Crystal; Space group; System; Theory; Remark; Result
Ni3Ag; Pm-3m; -; r2SCAN; -; net magnetic moment μ 0.4 μB per atom
Cd2LuPt; Cmcm; -; HSE06; -; electronic DOS in a window of about ±0.2 eV centered on the Fermi energy 0.303 states/eV per atom
CoNi5; P2/m; +0.5% biaxial strain in the (100) plane; SOGGA11; -; net magnetic moment μ 0.8 μB per atom
Sr2Pd2Ag; Immm; -; HSE06; -; formation energy from the elements -0.6 eV per atom
CuZnP2O7; C2/m; -; r2SCAN; not the ground state; formation energy from the elements -2.0 eV per atom
BaSnV2O8; P-3m1; -; r2SCAN; -; formation energy from the elements -2.6 eV per atom
KBaAs; F-43m; -; LAK; doubtful; harmonic mean of the directional hole effective masses 1.320 mₑ
Fe2Ir4Pt3; C2/m; on the lattice of Fe2Ir4Ni3; PBEsol; -; net magnetic moment μ 0.5 μB per atom